Computed values

[RPBE + transition-state theory with r2SCAN vibrations] Pd adatom on Pd2Si(11-20) (Fe2P prototype, Pd-terminated), ideal cut, lowest-energy termination (remark: the same calculation in r2SCAN missed its lab check on pure metals' adatoms; the vibrations may not be converged with the k-points; this ideal face wouldn't be stable in equilibrium; the crystal distorts easily, so it may depend on the cell; may be far off, as the crystal is nearly unstable; an unusually small prefactor, for which the harmonic approximation is untested): log10 of the defect's own diffusion coefficient in cm²/s at 300 °C (along [001]) = -10.9
[r2SCAN + transition-state theory with r2SCAN vibrations] the Al vacancy on Al/Y-terminated D019 Al3Y(10-10), ideal cut, lowest-energy termination (remark: this method missed its lab check on pure metals' adatoms; a lower path may exist; an unusually large prefactor, for which the harmonic approximation is untested): log10 of the defect's own diffusion coefficient in cm²/s at 300 °C (across [001]) = -23.3, log10 of the surface mass-transport diffusivity δD in cm³/s at 100 °C (across [001], stoichiometric crystal) = -60.4, log10 of the surface mass-transport diffusivity δD in cm³/s at 300 °C (across [001], stoichiometric crystal) = -41.5, log10 of the surface mass-transport diffusivity δD in cm³/s at 400 °C (across [001], stoichiometric crystal) = -36.3
[RPBE + transition-state theory with r2SCAN vibrations] the Si adatom on Mo/Si-terminated A15 Mo3Si(100), ideal cut, lowest-energy termination (remark: the same calculation in r2SCAN missed its lab check on pure metals' adatoms): log10 of the defect's own diffusion coefficient in cm²/s at 300 °C (along the faster of two perpendicular surface axes) = -7.6, log10 of the surface mass-transport diffusivity δD in cm³/s at 100 °C (along the faster of two perpendicular surface axes, stoichiometric crystal) = -25.9, log10 of the surface mass-transport diffusivity δD in cm³/s at 300 °C (along the faster of two perpendicular surface axes, stoichiometric crystal) = -20.3, log10 of the surface mass-transport diffusivity δD in cm³/s at 400 °C (along the faster of two perpendicular surface axes, stoichiometric crystal) = -18.7
[RPBE + transition-state theory with r2SCAN vibrations] HfSi2 (space group Cmcm), Si on Hf's site paired with one Hf vacancy (remark: the same calculation in r2SCAN missed its lab check on diffusion in compounds; a lower path may exist): log10 of the defect's own diffusion coefficient in cm²/s at 300 °C (along c) = -30.5
[RPBE + transition-state theory with r2SCAN vibrations] Al3Pd2 (space group P-3m1), substitutional Al on the Pd sublattice paired with a single Pd vacancy (remark: the same calculation in r2SCAN missed its lab check on diffusion in compounds; a lower path may exist): log10 of the defect's own diffusion coefficient in cm²/s at 300 °C (along c) = -21.0
[r2SCAN + transition-state theory with r2SCAN vibrations] NiAl3 (space group Pnma), substitutional Ni on the Al sublattice paired with a single Al vacancy (remark: this method missed its lab check on diffusion in compounds; its lowest form is Ni vacancy plus 2 × Ni on Al's site; a lower path may exist): log10 of the defect's own diffusion coefficient in cm²/s at 300 °C (along b) = -11.9
[RPBE + transition-state theory with r2SCAN vibrations] Al2Ti (space group Cmmm), interstitial Al, with the a axis shorter than b (remark: the same calculation in r2SCAN missed its lab check on diffusion in compounds; the barrier is too low for transition-state theory): log10 of the defect's own diffusion coefficient in cm²/s at 300 °C (along c) = -3.1
[PBEsol + transition-state theory with r2SCAN vibrations] palladium monosilicide (space group Pnma), paired Pd and Si vacancies (remark: the same calculation in r2SCAN missed its lab check on diffusion in compounds; a lower path may exist): log10 of the defect's own diffusion coefficient in cm²/s at 300 °C (along b) = -8.7
[r2SCAN + transition-state theory with r2SCAN vibrations] surface Al vacancy on C2/m CuAl(001) with Al/Cu termination, ideal cut, lowest-energy termination, cell with β = 125° (remark: this method missed its lab check on pure metals' adatoms; its lowest form is Cu vacancy plus Cu on Al's site; a lower path may exist; an unusually large prefactor, for which the harmonic approximation is untested): log10 of the defect's own diffusion coefficient in cm²/s at 300 °C (across [0-10]) = -14.9, log10 of the surface mass-transport diffusivity δD in cm³/s at 100 °C (across [0-10], stoichiometric crystal) = -43.1, log10 of the surface mass-transport diffusivity δD in cm³/s at 300 °C (across [0-10], stoichiometric crystal) = -30.2, log10 of the surface mass-transport diffusivity δD in cm³/s at 400 °C (across [0-10], stoichiometric crystal) = -26.6
[r2SCAN + transition-state theory with r2SCAN vibrations] Al vacancy in the terminating Al layer of P21/m AuAl(001), ideal cut, lowest-energy termination, cell with β = 92° (remark: this method missed its lab check on pure metals' adatoms; its lowest form is 2 × Al vacancy plus Al on Au's site plus Au on Al's site plus Al adatom; a lower form of the defect may exist; may depend on the cell's size; this ideal face wouldn't be stable in equilibrium): log10 of the defect's own diffusion coefficient in cm²/s at 300 °C (along [010]) = -9.1
[PBEsol + transition-state theory with r2SCAN vibrations] Al3Ni5 (space group Cmmm), paired Ni and Al vacancies, with the a axis shorter than b (remark: the same calculation in r2SCAN missed its lab check on diffusion in compounds; a lower path may exist): log10 of the defect's own diffusion coefficient in cm²/s at 300 °C (along c) = -12.5
[RPBE + transition-state theory with r2SCAN vibrations] Ti adatom on the Si/Ti-terminated C49-TiSi2(001) surface, ideal cut (remark: the same calculation in r2SCAN missed its lab check on pure metals' adatoms; its lowest form is Ti on Si's site plus Si adatom; uses lower magnetic states in which it wasn't relaxed; this ideal face wouldn't be stable in equilibrium): log10 of the defect's own diffusion coefficient in cm²/s at 300 °C (along [100]) = -12.7, log10 of the surface mass-transport diffusivity δD in cm³/s at 100 °C (along [100], stoichiometric crystal) = -45.0, log10 of the surface mass-transport diffusivity δD in cm³/s at 300 °C (along [100], stoichiometric crystal) = -32.4, log10 of the surface mass-transport diffusivity δD in cm³/s at 400 °C (along [100], stoichiometric crystal) = -28.9
[PBEsol + transition-state theory with r2SCAN vibrations] ditantalum silicide (space group I4/mcm), interstitial Si (Si_{i}) (remark: the same calculation in r2SCAN missed its lab check on diffusion in compounds): log10 of the defect's own diffusion coefficient in cm²/s at 300 °C (along c) = -10.5
[RPBE + transition-state theory with r2SCAN vibrations] the Al adatom on Al-terminated D513 Ni2Al3(10-10), ideal cut, lowest-energy termination (remark: the same calculation in r2SCAN missed its lab check on pure metals' adatoms): log10 of the defect's own diffusion coefficient in cm²/s at 300 °C (across [010]) = -7.4
[r2SCAN + transition-state theory with r2SCAN vibrations] CoSi (space group P213), Co-Si divacancy (remark: this method missed its lab check on diffusion in compounds; a lower path may exist; uses lower magnetic states in which it wasn't relaxed): log10 of the defect's own diffusion coefficient in cm²/s at 300 °C = -14.7
[PBEsol + transition-state theory with r2SCAN vibrations] Si adatom on Ni/Si-terminated fluorite NiSi2(110), ideal cut (remark: the same calculation in r2SCAN missed its lab check on pure metals' adatoms; this ideal face wouldn't be stable in equilibrium): log10 of the defect's own diffusion coefficient in cm²/s at 300 °C (across [-110]) = -8.5
[PBEsol + transition-state theory with r2SCAN vibrations] TiSi (space group Pnma), Ti on Si's site paired with one Si vacancy (remark: the same calculation in r2SCAN missed its lab check on diffusion in compounds): log10 of the defect's own diffusion coefficient in cm²/s at 300 °C (along b) = -14.8
[RPBE + transition-state theory with r2SCAN vibrations] Al3Cu2 (space group P-3m1), vacancy on the Cu sublattice (V_{Cu}) (remark: the same calculation in r2SCAN missed its lab check on diffusion in compounds; a lower path may exist): log10 of the defect's own diffusion coefficient in cm²/s at 300 °C (along c) = -13.1
[RPBE + transition-state theory with r2SCAN vibrations] the Si vacancy on Si-terminated C49 ZrSi2(021), ideal cut (remark: the same calculation in r2SCAN missed its lab check on pure metals' adatoms; another, rearranged cut of this plane is lower; this ideal face wouldn't be stable in equilibrium): log10 of the defect's own diffusion coefficient in cm²/s at 300 °C (across [100]) = -16.4, log10 of the surface mass-transport diffusivity δD in cm³/s at 100 °C (across [100], stoichiometric crystal) = -37.6, log10 of the surface mass-transport diffusivity δD in cm³/s at 300 °C (across [100], stoichiometric crystal) = -27.8, log10 of the surface mass-transport diffusivity δD in cm³/s at 400 °C (across [100], stoichiometric crystal) = -25.0
[RPBE + transition-state theory with r2SCAN vibrations] pentatitanium trisilicide (space group P63/mcm), vacancy on the Si sublattice (V_{Si}) (remark: the same calculation in r2SCAN missed its lab check on diffusion in compounds): log10 of the defect's own diffusion coefficient in cm²/s at 300 °C (along c) = -19.7
[PBEsol + transition-state theory with r2SCAN vibrations] iridium monovacancy on the mixed iridium–silicon termination of MnP-type IrSi(010), ideal cut (remark: the same calculation in r2SCAN missed its lab check on pure metals' adatoms; the perfect crystal would probably distort at 0 K; a lower path may exist; this ideal face wouldn't be stable in equilibrium; the crystal distorts easily, so it may depend on the cell): log10 of the defect's own diffusion coefficient in cm²/s at 300 °C (along [100]) = -13.4
[r2SCAN + transition-state theory with r2SCAN vibrations] Ta adatom on Al/Ta-terminated D022 Al3Ta(112), ideal cut (remark: this method missed its lab check on pure metals' adatoms; its lowest form is Ta on Al's site plus Al adatom; a lower path may exist; uses lower magnetic states in which it wasn't relaxed): log10 of the defect's own diffusion coefficient in cm²/s at 300 °C (across [11-1]) = -21.6, log10 of the surface mass-transport diffusivity δD in cm³/s at 100 °C (across [11-1], stoichiometric crystal) = -63.1, log10 of the surface mass-transport diffusivity δD in cm³/s at 300 °C (across [11-1], stoichiometric crystal) = -44.5, log10 of the surface mass-transport diffusivity δD in cm³/s at 400 °C (across [11-1], stoichiometric crystal) = -39.3
[PBEsol + transition-state theory with r2SCAN vibrations] AlRe2 (space group I4/mmm), paired Re and Al vacancies (remark: the same calculation in r2SCAN missed its lab check on diffusion in compounds; a lower path may exist): log10 of the defect's own diffusion coefficient in cm²/s at 300 °C (along c) = -40.3
[r2SCAN + transition-state theory with r2SCAN vibrations] IrAl (space group Pm-3m), interstitial Ir (remark: this method missed its lab check on diffusion in compounds): log10 of the defect's own diffusion coefficient in cm²/s at 300 °C = -7.2